Simulation summary

the reaction CCHCO* → CHC* + CO* on Rh(111); RPBE//rev-vdW-DF2 (remark: not checked against measurements); ΔE_rxn (species adsorbed separately): -0.71 eV